Computed values

CCSD(T) with measured sublimation enthalpies run on overall reaction Pt(CH3)2(CO)2(g) + H2(g) = Pt(s) + 2CO(g) + 2CH4(g) finished: reaction enthalpy at 298 K = -1.43 eV
CCSD(T)//ωB97X-D3(BJ) run on Cl⁻ formation from gaseous ZnCl(NC4H8) by electron-induced ion-pair dissociation, leaving Zn(NC4H8)⁺, ligand: pyrrolidino (remark: not checked against measurements) finished: thermochemical threshold at 0 K = 8.27 eV
HSE06 run on diamond cubic Si [Fd-3m], interstitial Ca, charge 0, spin 1, about C3v symmetry, nucleus: Si with 4 Si at 2.31 to 2.49 Å and 1 Ca at 2.56 Å, 2.56 Å from the atom with the most spin, mean of 3 alike (remark: probably depends on the cell's size; the isotropic part lacks core polarization) finished: smallest-magnitude principal value of the ²⁹Si hyperfine tensor = -44.8 MHz, intermediate-magnitude principal value of the ²⁹Si hyperfine tensor = -45.0 MHz, largest-magnitude principal component of A(²⁹Si) = -47.9 MHz
CCSD(T)//ωB97X-D3(BJ) run on the gas-phase abstraction CrO2Cl2 + CH3 → CrO2Cl + CH3Cl (remark: the same calculation in ωB97M-V missed its lab check on transition metals' reaction enthalpies; a large T1 diagnostic) finished: heat of reaction ΔH at 298 K = -57.2 kJ mol⁻¹
r²SCAN run on amorphous In-Ga mixed oxide with a molar In-to-Ga ratio of 3:1, In atom (bonded to 6 O; to 5 O without the defect; 2.76 Å from the defect) at interstitial H (charge -1; as a hydroxyl; nearest metals In at 2.5 Å, In at 2.5 Å, In at 2.8 Å, In at 3.0 Å and In at 3.3 Å) (remark: such values missed their lab check, which had only other elements; a learned potential made the glass; it may ionize in a larger cell; metals trap two of the electrons, and in HSE06 such forms are almost never as stable as charge +1; includes a lasting rearrangement of the glass) finished: nuclear quadrupole interaction constant C_Q(¹¹⁵In) = -118 MHz, quadrupolar asymmetry parameter ηQ = 0.81
harmonic transition-state theory on r2SCAN+rVV10//rev-vdW-DF2 run on reaction MoH2Cp2* → MoHCp2* + H* on Si-terminated tetragonal MoSi2(112) precovered with 3.6 N(CH3)2 per nm², 1.65 nm² cell (remark: the same calculation in rev-vdW-DF2 missed its lab check on clean surfaces' barriers; may be too fast, as any rise to the separated fragments isn't counted) finished: log10(k1/s⁻¹), forward step, T = 200 °C = 5.1, log10(k1/s⁻¹), forward step, T = 300 °C = 6.5, log10(k1/s⁻¹), forward step, T = 400 °C = 7.4
r2SCAN on PBEsol geometries run on Ru [P63/mmc], randomly placed Ga atoms on Ru sites, 12.0 per 100 lattice sites finished: density of states at the Fermi level = 0.81 states/(eV atom)
r²SCAN run on amorphous InGaZnO_x (In/Ga/Zn molar ratio 2/3/1), In atom (bonded to 6 O; to 5 O without the defect; 3.56 Å from the defect) at an O vacancy with one H 2.5 Å away (charge -1; as H on metal; the missing O was bonded to 2 Ga and 1 Zn; the metals nearest to the vacant site are Ga at 1.4 Å, Zn at 1.6 Å, Ga at 2.9 Å, Ga at 3.4 Å and Zn at 3.4 Å) (remark: such values missed their lab check, which had only other elements; a learned potential made the glass; metals trap two of the electrons, and in HSE06 such forms are almost never as stable as charge +1) finished: nuclear quadrupole interaction constant C_Q(¹¹⁵In) = -320 MHz, quadrupolar asymmetry parameter ηQ = 0.66